At the DFT-r2SCAN level, Rh$_{3}$Sn$_{2}$ [P$\bar{3}$m1] shows an interband contribution to ε$_{2}$ at 0.5 eV of 43, an interband contribution to ε$_{2}$ at 0.75 eV of 25, an interband contribution to ε$_{2}$ at 1 eV of 24, an interband contribution to ε$_{2}$ at 1.25 eV of 25, an interband contribution to ε$_{2}$ at 1.5 eV of 24 and an interband contribution to ε$_{2}$ at 2 eV of 18. At the DFT-r2SCAN level, BaGa$_{6}$Zn [P4/mmm] shows a λ$_{dip}$ (reflectance) of 660 nm and a reflectance at the dip of 60 %. At the DFT-r2SCAN level, AgCu$_{3}$ [C2/m] shows an interband contribution to ε$_{2}$ at 3 eV of 6.1 and an interband contribution to ε$_{2}$ at 5 eV of 5.0. At the DFT-r2SCAN level, ZrNi2Ga4 [Pnma] shows a per-atom electron population of the occupied Ga(4p) states of 2.2 and a band center ε_4p − E$_{F}$ of occupied Ga states of -3.84 eV. According to DFT-r2SCAN, BaCa$_{2}$Ga$_{2}$ [C2/m] (remark: metallic, and in good metals electrons carry most of the heat) has a bulk modulus divided by modulus of rigidity of 1.72, a longitudinal sound velocity of 3.71 km/s, a transverse sound velocity of 2.12 km/s, an average acoustic velocity of 2.36 km/s, a characteristic Debye temperature Θ of 216 K and a minimum lattice contribution to the thermal conductivity of 0.42 W/(m·K). At the r²SCAN with spin–orbit coupling level, Ra2PbO4 [I4/mmm] shows a valence-band spin splitting of 0.00 meV, a coefficient α of the SOC-induced valence-band spin splitting of 0.00 eV Å, a conduction-band spin splitting of 0.00 meV and a conduction band spin splitting parameter α$_{c}$ of 0.00 eV Å. According to DFT-r2SCAN, the 121Sb nuclear gamma resonance (NGR) spectrum of SbScZr$_{2}$ [Cmcm] has an isomer shift at Sb nuclei (InSb standard) of 2.03 mm/s, a Sb quadrupole interaction eQV_zz of 0.96 mm/s, a principal EFG component V$_{zz}$ at the Sb site of -2.20 ×10²¹ V/m² and an EFG asymmetry parameter η at the Sb site of 0.17. According to r²SCAN+rVV10, C$_{15}$H$_{15}$NO$_{6}$S [P$\bar{1}$] has a theoretical smallest direct gap of 2.69 eV. At the r²SCAN+rVV10 level, PSbSr$_{3}$ [Pnma] shows a per-atom electron population of the occupied Sb(5s) states of 1.8, an occupied Sb 5s band center relative to the valence band maximum of -7.75 eV, a per-atom electron population of the occupied Sb(5p) states of 4.9, an occupied Sb 5p band center relative to the valence band maximum of -0.84 eV, a per-atom electron population of the occupied P(3p) states of 5.0 and an occupied P 3p band center relative to the valence band maximum of -0.92 eV. At the r²SCAN+rVV10 level, S$_{5}$Sb$_{3}$Tl [P2$_{1}$/c] shows an electron effective mass m$_{n}$* (density of states) of 3.2 m_e, an effective density of states at the conduction band edge at 300 K of 1.4e+20 cm^-3, an E$_{CB2}$ − E$_{CB1}$ of 0.00 eV, a m$_{h}$* of 1.6 m_e, a m$_{h}$* (DOS) of 3.2 m_e and a valence band effective density of states N$_{v}$ at 300 K of 1.4e+20 cm^-3. At the DFT-r2SCAN level, Ba$_{2}$CaCrN$_{4}$ [Pmmn] shows a hydrostatic pressure coefficient of the energy gap of 7.1 meV/GPa, a theoretical change in band gap per unit volumetric strain of -0.55 eV, a theoretical volume deformation potential of the minimum direct band gap of -0.70 eV and a B of 77.8 GPa. According to DFT-r2SCAN, CuGaY$_{4}$Zn$_{2}$ [R$\bar{3}$m] has a bare Drude plasma energy of 3.81 eV, a lowest plasmon energy of 12.95 eV, a solar absorptance α$_{s}$ (opaque) of 48 %, a T$_{lum}$ (film thickness 10 nm) of 26 %, a width of the hyperbolic frequency range of 0.00 eV and a mean imaginary part of the interband dielectric function from 800 to 2500 nm of 14. At the DFT-r2SCAN level, Co$_{2}$IrPt$_{2}$Rh$_{2}$ [C2/m] shows a saturation magnetisation μ_0M_s of 0.76 T and a spin polarization at the Fermi level of 0.0 %. According to DFT-r2SCAN, SrYMg2 [P4/mmm] has a normalized volume derivative of the magnetic moment, (V/M)(dM/dV) of -0.12 and a B of 30.1 GPa. At the r²SCAN shifted to the HSE06 gap level, NH6AsO4 [I-42d] shows a refractive index at 589 nm (E ⊥ c) of 1.61 and a refractive index along the c axis at 589 nm of 1.53. Measurements on it find a refractive index of 1.5766 (tetragonal, at 589 nm, in the basal plane) and a refractive index of 1.5217 (tetragonal, at 589 nm, along c). At the r²SCAN+rVV10 level, Sb$_{5}$TeY$_{6}$ [C2/m] shows a DOS at the Fermi level of 0.19 per eV per atom.